Calculated properties

GGA-PBEsol predicts that Ca2SnSe4 in Pbam has an isotropic shear modulus μ (Hill approximation) of 25.09 GPa, a modulus of elasticity (Hill average) of 64.43 GPa, a frequency of the highest optical mode at Γ in the computed cell of 231.7 cm⁻¹, a VRH Poisson's ratio of 0.284, a polycrystalline longitudinal sound velocity of 4.165 km/s and a transverse sound velocity vt of the polycrystalline aggregate of 2.287 km/s. PET-OMAD-S (machine-learned potential) gives Pd3Cd in Pmm2 an average volume per atom of 15.5 Å^3/atom.